solid solution of 5 mol% MgTe in ZnTe, As-doped at a level of 10^18 cm⁻³, grown under hydrogen (10^−1 bar, 500 °C, anion share 0) and thermally annealed at 450 °C
functional: VASP (PBEsol)
log10 of the holes per cm³: 17.84
supersaturation: -0.531 eV